DFT results

[GGA-PBEsol] BaSr2Tl3S3Cl3 in No. 8, (001) in-plane biaxial strain of -2%: volume per atom = 30 Å³ per atom
[RS-DDH] Cd2Zn6S5Se3 in No. 156: theoretical minimum vertical band gap = 2.043 eV
[PBEsol+DMFT] CuAu-I-type PtMn, +1.6% uniaxial deformation along [001]: maximum PM-phase persistent d-shell moment = 3.927 Bohr magnetons, max. instantaneous d moment = 4.032 Bohr magnetons
[HSE] Cs2RbTlCl4 in No. 139, -2% uniaxial deformation along [001] (remark: without LO-TO splitting): top zone-centre optical mode = 145 cm-1
[HSE06+BSE] LiGaC in No. 216, cell parameters taken from LiAlC: refractive index at 589 nm including excitonic effects = 3.129
[HSE06+BSE] KAgC2 in No. 123: binding energy of the first direct exciton = 0.932 eV, refractive index at 589 nm including excitonic effects = 2.171
[MACE-MPA-0 (machine-learned potential)] LuNbAl4 in F-43m: formation energy from the elements = -0.4 eV per atom
[r²SCAN] Pb4CdS3Se2 in No. 107: effective mass of electrons = 0.21 m_e